PBEsol gives Bi_Ta in tetragonal Cs2TaClBr5 (I4mm, tetragonal) (1/4 substitution) a density of states within about 0.4 eV of the Fermi level of 0.602 states/eV per atom. vdW-DF2 predicts that v_Sr (q = 0) in rhombohedral NaSr3TaO6 (R-3c, rhombohedral) (44-atom supercell) has a net spin moment of the cell of 1.992 μB and a largest spin moment on one atom of 0.418 μB. MS-PBEl gives Ba4Zn2PNAs2 (Pm) an energy of formation of -0.83 eV per atom. PBE0 gives a neutral Li interstitial in GaAl6BN8 (F-43m) (32-atom cell) (remark: doubtful) a calculated widest gap near the Fermi level of 2.660 eV, a net spin moment of the cell of 0.500 μB and a largest spin moment on one atom of 0.137 μB. PBEsol gives monoclinic Hf3TaNb2C6 (C2/m, monoclinic) an elastic Debye temperature of 625.2 K. HISS gives the (100) surface of ScZr7 (Immm) (7.8 Å film) a calculated band gap of 0.00 eV. HSEsol predicts that stannite Cu2CdGeTe4 has a calculated gap between filled and empty levels of 0.725 eV. HSE06 predicts that tetragonal TaCo3Al2 (P4/mmm, tetragonal) has a calculated band gap of 0.00 eV.